vapor-phase ligand metathesis of HfCl4 with SiH2I2 giving HfCl3I and SiH2ClI / transition-state theory with Eckart tunneling on r²SCAN-D4//ωB97X-D3(BJ) (remark: not checked against measurements) / log10 k at 100 °C (high-pressure limit, k in cm³ molecule⁻¹ s⁻¹) -26.3 / log10 k at 200 °C (high-pressure limit, k in cm³ molecule⁻¹ s⁻¹) -23.9 / log10 k at 300 °C (high-pressure limit, k in cm³ molecule⁻¹ s⁻¹) -22.3 / log10 k at 400 °C (high-pressure limit, k in cm³ molecule⁻¹ s⁻¹) -21.1
layer of adsorbed CH3O on silicon-terminated CoSi2 (111), surface cell area 1.12 nm² / optB88-vdW//rev-vdW-DF2 (remark: not checked against measurements; lies above a mixture of thinner and denser layers in rev-vdW-DF2) / integral formation energy per adsorbate at 3.6 nm⁻² coverage, vs. CH4(g), H2O(g) and H2(g) 0.08 eV / integral formation energy per adsorbate at 5.4 nm⁻² coverage, vs. CH4(g), H2O(g) and H2(g) 0.02 eV
interstitial F in amorphous In-Ga-Zn oxide (In:Ga:Zn = 1:2:1), at a site where it rests at charge -1 as a fluoride ion, with F bonded to Zn at 2.04 Å, Ga at 2.05 Å, Fermi level at the conduction band minimum, against ½F2 / HSE06 (relaxed in HSE06) (remark: a learned potential made the glass; not checked against measurements; one site in one model) / energy of formation for charge state -1 -3.30 eV
the reactant complex of the gas-phase ligand exchange Al(CH3CH(CH3)O)(CH3)2 + AlCl3 → Al(CH3CH(CH3)O)(CH3)Cl + Al(CH3)Cl2, singlet / ωB97M-V//ωB97X-D3(BJ) (remark: not checked against measurements) / relative enthalpy ΔH at 298 K (isolated reactants taken as zero) -226.8 kJ mol⁻¹
W(NtBu)2(NMe2)2 adsorbed on amorphous Al2O3 with 7.2 OH per nm², 0.45 intact molecules per nm² / r²SCAN+rVV10 (remark: one small patch, and a learned potential made the glass; the surface is metastable, as it has a lower form; at best metastable, as a reacted form is lower in r2SCAN+rVV10) / deformation energy of the surface 0.94 eV / ΔE_def of the adsorbate 1.64 eV / interaction energy (E_int) of the distorted fragments, adsorbate and surface -4.14 eV / nonlocal dispersion contribution to the adsorption energy -0.94 eV
GaN (wurtzite), Sc content 33.3% of cation sites, biaxially strained (-3%) (0001) film, single Ga32Sc16N48 SQS, coherent polarization reversal through the layered hexagonal phase / r2SCAN (remark: the same calculation in r2SCAN+rVV10 missed its lab check; real films switch at far lower fields) / E_c,int from the path's maximum slope, forward direction 39.9 MV/cm / intrinsic coercive field from the maximum slope of the switching path, backward 42.6 MV/cm
a-SiO2 with a surface OH coverage of 4.1 per nm², reaction [CH3O3S]* + Hf(NMe2)4 → NMe2* + [CH3O3S]Hf(NMe2)3 (Hf(NMe2)4 = tetrakis(dimethylamido)hafnium) at a full inhibitor layer of methanesulfonic acid (bound by MeSO3H + OH* → CH3SO3* + H2O; 3.4 per nm²), less one molecule per cell,, 1.45 nm² supercell / HSE06-D3(BJ)//r²SCAN+rVV10 (remark: not checked against measurements; one patch of a glass that a learned potential made; the slab has a lower form) / energy change of reaction from isolated reactants to adsorbed products -1.21 eV
reaction 1/2 CoSi(s) + SiH2I2(g) → 1/2 CoSi2(s) + 1/2 SiI4(g) + H2(g) / optB88-vdW//rev-vdW-DF2 (remark: not checked against measurements) / reaction energy from total electronic energies -0.16 eV / free energy change of the reaction at 200 °C, 1 bar of each gas -0.34 eV / free energy change of the reaction at 300 °C, 1 bar of each gas -0.37 eV / free energy change of the reaction at 400 °C, 1 bar of each gas -0.41 eV
non-crystalline InGaZnO4 formed by cooling at 270 kelvin per picosecond, O atom (bonded to 2 Ga and 1 Zn; 2.39 Å from the defect) at interstitial H (charge -1; as H on metal; nearest metals Ga at 1.8 Å, Zn at 1.8 Å, Zn at 2.0 Å, Ga at 2.7 Å and In at 3.5 Å) / LAK on r²SCAN geometries (remark: such values missed their lab check; a learned potential made the glass; usually not the lowest form at this charge) / ¹⁷O quadrupole coupling C_Q (eQV_zz/h) 4.04 MHz
monoclinic HfO2 (space group P21/c), Pd on Hf's site, net spin 0 μB at charge -2 and 1 μB at charge -3 / DD-r²SCAN (remark: the host also self-traps holes; such barriers missed their lab check, and real ones can be far lower) / classical hole trapping barrier from configuration-coordinate potential energy curves, defect charge -3 before capture 2.47 eV / activation barrier for capture of a hole at charge -3, Marcus model 2.04 eV
wurtzite Zn0.67Mg0.33O with Sr on 8.33% of the cation sites, stress-free, one quasi-random Zn28Mg16Sr4O48 cell, lowest unconstrained path found for polarization reversal in 48 formula units / LDA (remark: not checked against measurements) / polarization switching barrier 49.1 meV per formula unit
Mg at the Σ11 (113)[1-10] symmetric tilt grain boundary in fcc Ir, occupying Ir lattice sites, 2.72 solutes per nm² / r²SCAN + Landauer transport (remark: this method missed its lab check on pure metals' clean boundaries; may not be converged) / impurity-induced excess boundary resistance (resistance × area) 0.323 fΩ m² / AR 0.607 fΩ m² / average electron reflection coefficient 55.3 % / Landauer conductance divided by cross-sectional area 0.9106 ×10¹⁵ S/m²
tetragonal (P42/nmc) ZrO2 with La on 12.5% of the cation sites and compensating vacancies on 3.12% of the O sites, with the dopants filling adjacent cation planes in turn, normal to the polar phase's b axis, stress-free, Zr28La4O62 cell / LDA (remark: the same calculation in r2SCAN+rVV10 missed its lab check; the tetragonal cell is distorted, and is tetragonal only on average) / ΔE relative to the polar Pca2_1 phase -45.1 meV per formula unit
diamond cubic Si, point defect B_i, q = +1, C3v / r2SCAN / smallest bond length r(B–Si) at the defect centre (64-site cell, one-point Brillouin-zone sampling) 2.010 Å / total magnetic moment (spin contribution) 0 Bohr magnetons
Al/Ni-terminated NiAl(110) with adsorbed cyclo-C(CCH)CCHCHCH / rev-vdW-DF2 / sum of net atomic Bader charges over the adsorbate -2.26 e / ΔΦ upon adsorption (1 adsorbate per 0.94 nm²) -0.41 eV / highest unscaled harmonic adsorbate frequency ω_max 3130 1/cm
SiH3OCH(CH3)2 on the Si-terminated C49-TiSi2(021) surface (a < c < b) / RPBE//rev-vdW-DF2 (remark: the same calculation in rev-vdW-DF2 missed its lab check) / adsorption energy (negative values indicate binding) 0.27 eV / reaction energy of formation from gaseous CH4, H2O, SiH4 and H2 2.38 eV